Computed values

Task: estimate the rev-vdW-DF2//r2SCAN+rVV10 result for the reaction 1/2 F2(g) → F(surface) on initially clean Si(111)-(2×2) adatom–rest-atom surface after adsorption of 10.4 F atoms per nm² (lateral cell area of 1.53 nm²) (remark: r2SCAN+rVV10 missed its lab check on metals; a rebuilt layer, which a real surface needn't reach).
Answer: ΔE_r averaged over coverage from 0 to this value -4.44 eV and interval-averaged reaction energy (coverage from 7.8/nm² to the current coverage) -4.35 eV

Task: estimate the HSE06 result for N on Si's site with added H near the interface of pseudomorphic Si0.75Ge0.25 on Si(001) (7.9 Å into the Si0.75Ge0.25 from interface 1) (remark: one site in one model; the passivant doesn't stay bonded at the defect).
Answer: net spin magnetic moment in charge state 0 0.00 μ_B

Task: estimate the RPBE//r2SCAN+rVV10 result for the reaction Ti(NMe2)4 → Ti(NMe2)3* + NMe2* (dissociative adsorption) on uncovered AlN(101̄0) surface (0.93 nm² slab cell) (remark: not checked against measurements).
Answer: reactant adsorption energy (negative if bound) -1.48 eV and reaction energy ΔE, separated reactants → product -1.51 eV

Task: estimate the harmonic transition-state theory on rev-vdW-DF2 result for H loss from SiH₃Cl* to give SiH₂Cl* and H* on the Si-terminated (110) facet of Mo₃Si already carrying 5.9 I adatoms per nm² (simulation cell of 1.35 nm² in the surface plane) (remark: this method missed its lab check on clean surfaces' barriers; the layer rearranges into a higher form than its reference, and a lower one may exist; getting through the layer probably has a higher barrier).
Answer: base-10 logarithm of the forward reaction rate constant in s⁻¹ at 200 °C 4.2, base-10 logarithm of the forward reaction rate constant in s⁻¹ at 300 °C 5.4, base-10 logarithm of the forward reaction rate constant in s⁻¹ at 400 °C 6.2, base-10 logarithm of the per-site reverse rate constant in s⁻¹ at 300 °C and unit coverages 12.4 and log10 of the reactive sticking probability at 300 °C, assuming no blocking by the layer -7.8

Q: What does r²SCAN give for tetragonal (P42/nmc) Hf0.5Zr0.5O2 with Zn on 6.25% of the cation sites and W on 6.25% of the cation sites (stress-free, one quasi-random Hf14Zr14Zn2W2O64 cell) (remark: the same calculation in r2SCAN+rVV10 missed its lab check; the tetragonal cell has distorted in this method)?
A: The relative energy with respect to the ferroelectric Pca2_1 phase is 19.6 meV per formula unit.

Q: What does harmonic transition-state theory on rev-vdW-DF2 give for the reaction Ni(EtCp)* → Ni(cyclo[C(CHCH3)CHCHCHCH])* + H* on Al-terminated NiAl(100) (remark: this method missed its lab check on barriers)?
A: The base-10 logarithm of the forward reaction rate constant in s⁻¹ at 200 °C is 6.4, the base-10 logarithm of the forward reaction rate constant in s⁻¹ at 300 °C is 7.3, the base-10 logarithm of the forward reaction rate constant in s⁻¹ at 400 °C is 8.0 and the base-10 logarithm of the per-site reverse rate constant in s⁻¹ at 300 °C and unit coverages is 4.2.

Q: What does HSE06 give for the H interstitial next to a P dopant on a N site in GaN (total magnetization (μB): 1 for q = 0, 0 for q = -1, metastable minimum for q = -1) (remark: one charge is never the lowest (negative U))?
A: The configuration-coordinate difference ΔQ between the q = 0 and q = -1 equilibrium geometries is 2.34 amu^½ Å and the maximum atomic displacement between charge states 0 and -1 is 0.52 Å.

Task: estimate the PBEsol on HSE06 geometries result for a C dopant on a N site next to a C dopant on a B site in hexagonal BN (measured host lattice constants, roughly C2v-symmetric defect with q = -1 and spin quantum number 1/2).
Answer: total spin population on the B atoms 0.59 electrons, total spin population on the C atoms 0.33 electrons and total spin population on the N atoms 0.09 electrons